crystal & space group & system & measured & theory & remark & result \\
\hline
Nb$_6$VAl & Pm$\bar{3}$ & Hf$_{V}$, 1 in 4 & - & rVV10 & - & density of states within about 0.4 eV of the Fermi energy 1.063 states/eV per atom \\
In$_2$AlNAs$_2$(100) surface & I$\bar{4}$m2 & 5.9 Å film & - & DFT (PBEsol) & - & surface formation energy 0.78 J/m² \\
(110)-oriented Bi₂SnMg surface & #122 & film 7.1 angstroms in thickness & - & r2SCAN meta-GGA & - & average nearest-neighbor distance ⟨d$_{NN}$⟩ 2.881 angstrom; separation of the film's two opposite outermost atomic planes 5.522 angstrom; shortest interatomic distance 2.816 angstrom \\
Ta2VSi2 & P4/mbm & Cr substituting for V, 1 in 6 & - & DFT (PBEsol) & doubtful & density of states within about 0.4 eV of the Fermi energy 0.629 states/eV per atom; spin polarization near E$_F$ 1.75 %; net spin magnetisation per cell 1.792 μ_B; largest local magnetic moment (spin contribution) 1.468 μ_B \\
ZrSiS$_4$ & P2/m & - & - & DFT-LDA & - & atomic volume 19.0 Å³/atom \\
Co$_2$NiAg & I4/mmm & Au$_{Co}$, 1 in 18 & - & TM & doubtful: it includes the strain energy of another functional's geometry & substitution energy 0.02 eV \\
WPd$_4$Au(110) surface & Pmmm & 4.5 Å film & - & MS-PBEl & doubtful: it includes the strain energy of another functional's geometry & surface formation energy 1.52 J/m² \\
ZrTi$_2$Sn$_2$Se$_{10}$ & C2/m & - & - & HISS & - & theoretical minimum direct energy gap 1.189 eV \\
Cs4SnPb3Br12 & I4/m & - & - & mBEEF & doubtful: it includes the strain energy of another functional's geometry & enthalpy of formation -1.51 eV/atom \\
argutite (GeO$_2$) & - & Co$_{Ge}$, 1 in 8 & undoped GeO2 (rutile, P42/mnm): band gap = 4.6 eV & r2SCAN+rVV10 & - & theoretical widest gap in the density of states around E$_F$ 0.549 eV; theoretical energy of the lowest unoccupied state relative to the highest occupied state 0.481 eV \\
Ti$_3$Zn$_2$Ga & C2/m & - & - & r2SCAN meta-GGA & - & density of states within about 0.4 eV of the Fermi energy 0.836 states/eV per atom \\
Sc$_2$PdAg & P4/mmm & v$_{Ag}^{0}$, 32-atom cell, from the pure elements & - & r2SCAN meta-GGA & - & energy of formation 1.32 eV \\